Computed values

Formula; Space group; Case; Functional; Remark; Result
Ti8CoPd3; P4/mmm; biaxially strained by +3% in the (110) plane; MACE-MPA-0 (machine-learned potential); -; "energy relative to the unstrained cell 13.49 meV/atom; mean in-plane stress, positive in tension 4.150 GPa"
Ir8Ni; I4/mmm; biaxially strained by +2% in the (110) plane; SevenNet-l3i5 (machine-learned potential); -; "energy relative to the unstrained cell 10.06 meV/atom; mean in-plane stress, positive in tension 5.335 GPa"
hcp Mg; -; biaxially strained by +1% in the (0001) plane; PBEsol; doubtful: the k-mesh, or the interpolation on it, may be too coarse; "energy relative to the unstrained cell 0.569 meV/atom; mean in-plane stress, positive in tension 0.635 GPa"
Sc4Mn2Fe2Si3Ge; Pm; +3% (010) biaxial strain, out-of-plane dimension fixed; MACE-MPA-0 (machine-learned potential); doubtful: it relaxed to a cell whose proportions differ from the given one's by over 8%; "energy relative to the unstrained cell 14.43 meV/atom; mean in-plane stress, positive in tension 4.597 GPa"
C8H12N4; P-1; ε_[001] = -1.2%, uniaxial; rVV10; -; "energy relative to the unstrained cell 0.032 meV/atom; uniaxial stress, positive in tension -0.102 GPa"
SrHg2InBi; C2/m; +2% (010) biaxial strain, out-of-plane dimension fixed; vdW-DF; -; "energy relative to the unstrained cell 5.236 meV/atom; mean in-plane stress, positive in tension 1.196 GPa"
TlGaSeTe; P-6m2; biaxially strained by -1.5% in the (0001) plane; r2SCAN+D3(BJ); -; "energy relative to the unstrained cell 3.545 meV/atom; mean in-plane stress, positive in tension -1.244 GPa"
NpCuPO; P4/nmm; ε_[001] = +2.4%, uniaxial; PET-OMat-S (machine-learned potential); -; "energy relative to the unstrained cell 3.144 meV/atom; uniaxial stress, positive in tension 3.021 GPa"
Na2Se5; C2/m; +2.25% shear strain between [001] and [010]; MACE-MPA-0 (machine-learned potential); -; "energy relative to the unstrained cell 0.275 meV/atom; shear stress 0.147 GPa"
Ba2SrAl2SnO9; P-3m1; biaxially strained by +2.25% in the (0001) plane; r2SCAN; doubtful; energy relative to the unstrained cell 11.52 meV/atom
Ba2MnSe4; Fmmm; ε_[100] = -1%, uniaxial; PET-OMat-S (machine-learned potential); not the ground state; "energy relative to the unstrained cell 0.442 meV/atom; uniaxial stress, positive in tension -0.502 GPa"
InGaMgO4; R3m; biaxially strained by -1.6% in the (0001) plane; r2SCAN; -; "energy relative to the unstrained cell 5.835 meV/atom; mean in-plane stress, positive in tension -5.060 GPa"
ScAgHfS4; Imma; ε_[010] = -1%, uniaxial; PBEsol; -; "energy relative to the unstrained cell 0.441 meV/atom; uniaxial stress, positive in tension -0.646 GPa"
AgInGa5; P4/mmm; biaxially strained by +2.4% in the (110) plane; HSE06; doubtful; energy relative to the unstrained cell 2.777 meV/atom
CoPt4; I4/mmm; biaxially strained by +1.6% in the (001) plane; r2SCAN-L; doubtful; energy relative to the unstrained cell 6.523 meV/atom
SrCd2As2; P-3m1; ε_[0001] = -0.8%, uniaxial; LDA; -; "energy relative to the unstrained cell 0.397 meV/atom; uniaxial stress, positive in tension -0.644 GPa"
PtAuAg10; Cm; under uniaxial strain of +1.6% in the [010] direction, other dimensions fixed; EAM (force field); -; "energy relative to the unstrained cell 2.439 meV/atom; uniaxial stress, positive in tension 2.848 GPa"
21H-SiC; -; +2% (0001) biaxial strain, out-of-plane dimension fixed; SevenNet-0 (machine-learned potential); -; "energy relative to the unstrained cell 13.06 meV/atom; mean in-plane stress, positive in tension 9.556 GPa"
Ta7Co6; R-3m; biaxially strained by +1% in the (0001) plane; EAM (force field); -; "energy relative to the unstrained cell 2.446 meV/atom; mean in-plane stress, positive in tension 2.645 GPa"
Cd3S2Te; Cm; biaxially strained by +4.5% in the (001) plane; HSE06; doubtful: two programs disagree under PBEsol; energy relative to the unstrained cell 29.61 meV/atom
SrPbMo2O8; I-4; under uniaxial strain of +1.6% in the [001] direction, other dimensions fixed; OFR2; -; "energy relative to the unstrained cell 0.948 meV/atom; uniaxial stress, positive in tension 1.552 GPa"
ilmenite-type LiNbO3; -; shear strain of +3.6% between the [1-100] and [0001] directions; SevenNet-0 (machine-learned potential); -; "energy relative to the unstrained cell 0.848 meV/atom; shear stress 0.613 GPa"
Y2Zr2O7; Fd-3m; +1.2% uniaxial strain along [001]; r2SCAN; -; "energy relative to the unstrained cell 1.456 meV/atom; uniaxial stress, positive in tension 3.186 GPa"
Ti4W5; I4/mmm; +1.2% uniaxial strain along [100]; PET-MAD-S 1.6 (machine-learned potential); -; "energy relative to the unstrained cell 0.535 meV/atom; uniaxial stress, positive in tension 0.948 GPa"
NbW7; P4/mmm; under uniaxial strain of +3.6% in the [110] direction, other dimensions fixed; SevenNet-0 (machine-learned potential); -; "energy relative to the unstrained cell 22.26 meV/atom; uniaxial stress, positive in tension 11.69 GPa"
CdHg2ZnTe4; I-4; biaxially strained by +1.6% in the (001) plane; SevenNet-l3i5 (machine-learned potential); -; "energy relative to the unstrained cell 1.901 meV/atom; mean in-plane stress, positive in tension 0.543 GPa"
GaAl2PAs2; Imm2; biaxially strained by -3% in the (100) plane; GFN1-xTB (tight binding); -; "energy relative to the unstrained cell 15.97 meV/atom; mean in-plane stress, positive in tension -3.886 GPa"
A15 V3Sn; Pm-3n; -1.5% biaxial strain in the (111) plane; r2SCAN; -; "energy relative to the unstrained cell 2.741 meV/atom; mean in-plane stress, positive in tension -1.598 GPa"
Ag3Cu4; I4/mmm; biaxially strained by -3% in the (001) plane; PET-OMat-S (machine-learned potential); -; "energy relative to the unstrained cell 3.538 meV/atom; mean in-plane stress, positive in tension -1.319 GPa"
Cr3Ni; Pm-3n; -1% biaxial strain in the (001) plane; PET-OMat-S (machine-learned potential); -; "energy relative to the unstrained cell 3.152 meV/atom; mean in-plane stress, positive in tension -4.499 GPa"
SiGe; P-6m2; +1.5% biaxial strain in the (10-10) plane; PET-MAD-S 1.6 (machine-learned potential); -; "energy relative to the unstrained cell 5.260 meV/atom; mean in-plane stress, positive in tension 2.496 GPa"
C7H6FN3O4S2; P1; biaxially strained by +1.2% in the (001) plane; rVV10; -; "energy relative to the unstrained cell 0.073 meV/atom; mean in-plane stress, positive in tension 0.265 GPa"